Q: What does DD-r²SCANH give for AlV3O9 (C2/c)?
A: The bandgap difference (lowest direct − fundamental, DD-r2SCANH) is 0.00 eV.

Task: estimate the r²SCAN+rVV10 result for AgCuIn2Te2S2 (C2).
Answer: bulk modulus K 57 GPa

Q: What does r²SCAN+rVV10 give for the (112) facet of Cs3ZnBr5 (I4/mcm)?
A: The specific surface energy is 0.25 J/m2.

Task: estimate the r2SCAN meta-GGA result for the (51-1) surface of Fe2Ni8Ge (C2/m).
Answer: specific surface energy 1.96 J/m2

Task: estimate the HSE06 hybrid DFT result for Al2GeTe (I-42d).
Answer: calculated energy band gap 1.64 eV

Task: estimate the r²SCAN+rVV10 result for Hg2Cd3SeS4 (Cm).
Answer: formation energy per atom -0.55 eV/atom

Task: estimate the r²SCAN+rVV10 result for K2AuBi (Cmcm).
Answer: interband spacing to the next-higher band at the electron band edge 0.21 eV, smallest separation ΔE_min to the next band for near-edge hole states 0.47 eV, hole effective mass in the lightest direction 1.09 m_0, hole effective mass in the heaviest direction 2.04 m_0, splitting between the spin-up and spin-down valence band maxima 0.00 eV and separation ΔE between the top valence band and the next lower band at the hole band edge 0.70 eV

Q: What does r²SCAN+rVV10 give for La2Co (C2/m)?
A: The formation energy per atom is 0.02 eV/atom.

Task: estimate the r2SCAN meta-GGA result for the (110) surface of Ba2ZnWO6 (Fm-3m).
Answer: E_vac − E_VBM 5.79 eV

Task: estimate the r²SCANh result for Sr16Ge15MoO48 (Fm-3m).
Answer: calculated energy band gap 0.31 eV

Q: What does r²SCAN+rVV10 give for Ca3SnSe4 (Pmmm)?
A: The cell volume per atom is 26.3 Å^3/atom.

Measurements on AsSe (amorphous) find a Young's modulus of 12.96 GPa.
Q: What does r²SCAN+D4 give for arsenic monoselenide (Pbcn)?
A: The rigidity modulus is 13 GPa and the modulus of elasticity is 33 GPa.